Fe2VO4 (P2/m) by DFT (r2SCAN) -> ΔHf -1.81 eV atom⁻¹
Ac2Mg3P4 (P-6m2) by r²SCANh -> ΔHf -1.20 eV atom⁻¹
Ir3Si (I4/mcm) by DFT (r2SCAN) -> ΔHf -0.40 eV atom⁻¹ [experiment: formation enthalpy -36.7 kcal/mol (298 K)]
LiCrSnO4 (Imma) by r²SCAN+U -> ΔHf -2.19 eV atom⁻¹
W3S16 (P1) by r²SCAN+rVV10 -> ΔHf -0.38 eV atom⁻¹
K2NiCoF6 (P4/mmm) by r²SCAN+U -> ΔHf -2.69 eV atom⁻¹
BaAl2 (P63/mmc) by DFT (r2SCAN) -> ΔHf -0.20 eV atom⁻¹
Cs2ScCrF6 (Fm-3m) by r²SCAN+U -> ΔHf -3.21 eV atom⁻¹
Cu2Mn2OSe2 (I4/mmm) by DFT (r2SCAN) -> ΔHf -0.78 eV atom⁻¹
CaYON (P21/c) by DFT-PBE -> ΔHf -2.25 eV atom⁻¹
Sr2CuO2Br (R-3m) by DFT-PBE -> ΔHf -2.08 eV atom⁻¹
MnFe2GeO6 (R3) by r²SCAN+U -> ΔHf -1.82 eV atom⁻¹
Cs5V2Cl9 (F222) by r²SCAN+rVV10 -> ΔHf -2.12 eV atom⁻¹
TlMnO3 (C2/m) by r²SCAN+U -> ΔHf -1.36 eV atom⁻¹
Fe2ZrSn (Fm-3m) by DFT-PBE -> ΔHf -0.22 eV atom⁻¹
BaAs (P41212) by DFT-PBE -> ΔHf -1.05 eV atom⁻¹
Mn2Rh5AlB2 (P4/mbm) by DFT (r2SCAN) -> ΔHf -0.67 eV atom⁻¹
MgAl2Se4 (R-3m) by DFT (r2SCAN) -> ΔHf -1.14 eV atom⁻¹
HfW3O8 (P3m1) by DFT (r2SCAN) -> ΔHf -2.50 eV atom⁻¹
VMnSb2 (P-3m1) by r²SCAN+rVV10 -> ΔHf -0.21 eV atom⁻¹
CaZn2In (Pmma) by DFT (r2SCAN) -> ΔHf -0.36 eV atom⁻¹
half-Heusler LaPdBi by r²SCAN+rVV10 -> ΔHf -1.09 eV atom⁻¹
CuMnVO4 (Imma) by DFT (r2SCAN) -> ΔHf -1.96 eV atom⁻¹
CaTl2As2 (R-3m) by r²SCAN+rVV10 -> ΔHf -0.49 eV atom⁻¹